Calculated properties

compound & method & interatomic distance R(Ta-O) of the newly created bond in the first product [Å] & MBO of the newly formed Ta–O bond in product 1 & charge on Ta in the first product from Hirshfeld population analysis [e] & r(H–F) for the bond formed in the second product [Å] & MBO of the newly formed H–F bond in product 2 \\
\hline
gas-phase conversion of TaF$_5$ to Ta(CH$_3$CH$_2$O)F$_4$ via protonolysis by CH$_3$CH$_2$OH with release of HF & ωB97X-D3(BJ) & 1.83 & 1.22 & 0.97 & 0.93 & 0.97 \\